Simulation summary

| Formula | Method | Remark | Excess energy of Pt on a substitutional site over the most favorable Pt configuration there [eV] | Relative energy of the substitutional Pt–vacancy pair on Cu sites, referenced to the most stable Pt state there [eV] | ΔE of the Pt interstitial or interstitialcy vs. the most stable Pt configuration there [eV] |
|---|---|---|---|---|---|
| Pt diffusion along the Σ5 (310)[001] symmetric tilt grain boundary in fcc Cu | DFT-PBEsol | the same calculation in r2SCAN missed its lab check | 0.00 | 0.76 | 0.31 |